[ωB97X-D3(BJ)] Si(CH3)3(OCH3) + SiH3OH → Si(CH3)3(OSiH3) + CH3OH transition state (gas phase), singlet path; second reactant: a molecular model of a lone silanol, in its smallest model; surface modeled: silica: interatomic distance R(Si-O) of the cleaving bond = 1.88 angstrom, Si–O Mayer BO (bond being broken) = 0.68, interatomic distance R(H-O) of the cleaving bond = 1.38 angstrom, H–O Mayer BO (bond being broken) = 0.25, forming Si–O bond length = 2.03 angstrom, Mayer bond order of the incipient Si···O bond = 0.55
[PBEsol on rescaled r2SCAN geometries] an extra O atom in amorphous Mo2C, in one cell, at the most stable site, with nearby atoms Mo 2.06, Mo 2.08, Mo 2.16, Mo 2.21, Mo 2.37 Å away, without zero-point energy (remark: not checked against measurements; a learned potential made the glass): solution energy per atom at the most stable site relative to triplet O2 gas = -2.63 eV
[HSE06 on r2SCAN geometries] amorphous ternary oxide containing indium and gallium in a mole ratio of 2 to 1, O atom (bonded to 1 In and 2 Ga; to 1 In and 3 Ga without the defect; 1.83 Å from the defect) at an O vacancy (charge +2; the missing O was bonded to 1 In and 2 Ga; nearest metals Ga at 2.1 Å, In at 2.4 Å, Ga at 2.6 Å, In at 3.3 Å and In at 3.3 Å) (remark: such values missed their lab check; a learned potential made the glass; the sign means little, as η is near 1): ¹⁷O quadrupolar coupling constant C_Q = 4.14 MHz
[HSE06 on r2SCAN geometries] a-InGaZnO (In:Ga:Zn = 2:1:1), In atom (neighbours O at 2.08, 2.10, 2.20, 2.20, 2.22 and 2.35 Å; nearest metal Ga at 3.05 Å; 2.58 Å from the defect) at interstitial H (charge +1; as a hydroxyl; nearest metals Zn at 2.3 Å, In at 2.6 Å, In at 2.7 Å, In at 2.9 Å and In at 2.9 Å) (remark: such values missed their lab check, which had only other elements; a learned potential made the glass): QCC C_Q for In-115 = 276 MHz, quadrupolar asymmetry = 0.07
[r2SCAN+rVV10] a free-standing (001) film of 6 cation layers cut from monoclinic (P21/c) ZrO2, with 2 NH3 taken up on each face per 27 Å² cell (remark: not checked against measurements): ⟨d_bond⟩ in cation layer 1 from the surface (both faces averaged) = 2.154 angstrom, ⟨d_bond⟩ in cation layer 2 from the surface (both faces averaged) = 2.142 angstrom, ⟨d_bond⟩ in cation layer 3 from the surface (both faces averaged) = 2.143 angstrom
[HSE06 on r2SCAN geometries] a-InGaZnO4 at a low density of 4.75 g/cm³, O atom (bonded to 2 Ga and 1 Zn; 2.86 Å from the defect) at an O vacancy holding one H (charge -1; as H on metal; the missing O was bonded to 1 In, 1 Ga and 1 Zn; nearest metals In at 2.0 Å, Zn at 2.0 Å, Ga at 2.0 Å, Ga at 3.0 Å and Zn at 3.7 Å) (remark: such values missed their lab check; a learned potential made the glass; it may ionize in a larger cell; metals trap two of the electrons, and in HSE06 such forms are almost never as stable as charge +1): ¹⁷O quadrupolar coupling constant C_Q = 4.88 MHz
[PBEsol] TiSi2 (space group Fddd), randomly placed interstitial C atoms, 2.9 per 100 lattice sites: typical C–C nearest-neighbor distance = 4.56 angstrom, typical separation of C from its nearest Ti neighbour = 2.45 angstrom, typical separation of C from its nearest Si neighbour = 1.91 angstrom, typical Ti–Ti nearest-neighbor distance = 3.15 angstrom, typical separation of Ti from its nearest Si neighbour = 2.54 angstrom, typical Si–Si nearest-neighbor distance = 2.51 angstrom
[r2SCAN + Kubo-Greenwood on PBEsol geometries] TiC (space group Fm-3m, no. 225), randomly distributed substitutional Si on Ti sites, c = 12.0/100 per lattice site, or 24% relative to Ti sites only, static ions, directional average (remark: not checked against measurements; over 15% unsure, as the sampled cells differ; the extrapolation to zero broadening is over 20% unsure; the cells have too few levels near the Fermi level for a sure extrapolation): ρ_res = 38.2 μΩ-cm, specific residual resistivity of the defects ρ0/c = 3.2 μΩ cm per % of sites